Relaxed structures from a DFT study of a single Ru adatom at an A step (with a square microfacet), with Ta in every third site of its edge, of Ru(0001)

They can include metastable forms and reference structures, such as a clean host or a free molecule. Learned potentials proposed many of the starting structures, and made any amorphous part.

A clean slab (Ru107Ta), relaxed in PBEsol with the first 54 atoms held:
108
Lattice="8.0733 0 0 0 19.1215 0 0 0 24.45" pbc="T T F"
Ru 0 9.256 1.996
Ru 2.691 9.256 1.996
Ru 5.383 9.256 1.996
Ru 1.346 0.452 2.168
Ru 4.037 0.452 2.168
Ru 6.728 0.452 2.168
Ru 1.346 11.528 2.513
Ru 4.037 11.528 2.513
Ru 6.728 11.528 2.513
Ru 0 2.725 2.686
Ru 2.691 2.725 2.686
Ru 5.383 2.725 2.686
Ru 0 13.8 3.03
Ru 2.691 13.8 3.03
Ru 5.383 13.8 3.03
Ru 1.346 4.997 3.203
Ru 4.037 4.997 3.203
Ru 6.728 4.997 3.203
Ru 1.346 16.073 3.548
Ru 4.037 16.073 3.548
Ru 6.728 16.073 3.548
Ru 0 7.269 3.72
Ru 2.691 7.269 3.72
Ru 5.383 7.269 3.72
Ru 0 18.345 4.065
Ru 2.691 18.345 4.065
Ru 5.383 18.345 4.065
Ru 1.346 9.542 4.238
Ru 4.037 9.542 4.238
Ru 6.728 9.542 4.238
Ru 1.346 1.496 4.582
Ru 4.037 1.496 4.582
Ru 6.728 1.496 4.582
Ru 0 11.814 4.755
Ru 2.691 11.814 4.755
Ru 5.383 11.814 4.755
Ru 0 3.769 5.1
Ru 2.691 3.769 5.1
Ru 5.383 3.769 5.1
Ru 1.346 14.087 5.272
Ru 4.037 14.087 5.272
Ru 6.728 14.087 5.272
Ru 1.346 6.041 5.617
Ru 4.037 6.041 5.617
Ru 6.728 6.041 5.617
Ru 0 16.359 5.79
Ru 2.691 16.359 5.79
Ru 5.383 16.359 5.79
Ru 0 8.313 6.135
Ru 2.691 8.313 6.135
Ru 5.383 8.313 6.135
Ru 1.346 18.632 6.307
Ru 4.037 18.632 6.307
Ru 6.728 18.632 6.307
Ru 1.346 10.594 6.647
Ru 4.037 10.594 6.647
Ru 6.728 10.594 6.648
Ru 0.001 1.808 6.827
Ru 2.691 1.795 6.832
Ru 5.382 1.808 6.827
Ru 2.691 12.864 7.168
Ru 5.384 12.868 7.165
Ru 8.072 12.868 7.165
Ru 1.333 4.061 7.326
Ru 4.05 4.061 7.326
Ru 6.728 4.053 7.354
Ru 1.347 15.136 7.696
Ru 4.035 15.136 7.696
Ru 6.728 15.133 7.691
Ru 2.691 6.324 7.865
Ru 5.384 6.329 7.868
Ru 8.072 6.329 7.868
Ru 0.003 17.4 8.186
Ru 2.691 17.397 8.198
Ru 5.379 17.4 8.186
Ru 1.345 8.596 8.373
Ru 4.038 8.596 8.373
Ru 6.728 8.596 8.372
Ru 1.347 0.557 8.722
Ru 4.035 0.557 8.722
Ru 6.728 0.562 8.722
Ru 0.003 10.908 8.923
Ru 2.691 10.901 8.916
Ru 5.38 10.908 8.923
Ru 0.012 2.853 9.262
Ru 2.691 2.904 9.253
Ru 5.371 2.853 9.262
Ru 1.343 13.155 9.348
Ru 4.04 13.155 9.348
Ru 6.728 13.155 9.349
Ru 1.341 5.108 9.689
Ru 4.042 5.108 9.689
Ru 6.728 5.104 9.692
Ru 0.006 15.426 9.854
Ru 2.691 15.413 9.867
Ru 5.377 15.426 9.854
Ru 2.691 7.406 10.191
Ru 5.384 7.41 10.193
Ru 8.072 7.41 10.193
Ru 1.337 17.674 10.36
Ru 4.045 17.674 10.36
Ru 6.728 17.695 10.352
Ru 1.347 9.563 10.666
Ru 4.036 9.563 10.666
Ru 6.728 9.565 10.665
Ru 5.407 0.727 10.871
Ru 8.049 0.727 10.871
Ta 2.691 0.932 10.855
